Simulation summary

Sn13C (I-4m2) by HSE => formation energy 0.30 eV per atom
CdInGaSnAs4 (I-4) by vdW-DF3-opt2 => formation energy -0.19 eV per atom
In8PAs7 (R3m) by r²SCAN+D3(BJ)-ATM (remark: doubtful: it includes the strain energy of another functional's geometry) => formation energy -0.37 eV per atom
MgTaPt2 (Pmm2) by GGA-PBEsol => formation energy -0.70 eV per atom
Cd2Sn3O8 (C2/m) by r²SCAN+D3(BJ) (remark: doubtful: it includes the strain energy of another functional's geometry) => formation energy -1.69 eV per atom
Rb2BiOF5 (I4mm) by r²SCAN => formation energy -2.32 eV per atom
HfRuCoGa (F-43m) by MACE-MPA-0 (machine-learned potential) => formation energy -0.53 eV per atom
CsBaCl3 (P4/mbm) by PBEsol+D3 => formation energy -2.61 eV per atom
Mo4Pt3Ir (Cmm2) by rev-vdW-DF2 (remark: doubtful: it includes the strain energy of another functional's geometry) => formation energy -0.36 eV per atom
Mg3Hf4Zr2N3 (P-1) by r²SCAN => formation energy -0.95 eV per atom
Zr2TaSn (Cmcm) by r²SCAN => formation energy -0.28 eV per atom
KLi2P (Fm-3m) by r²SCAN => formation energy -0.51 eV per atom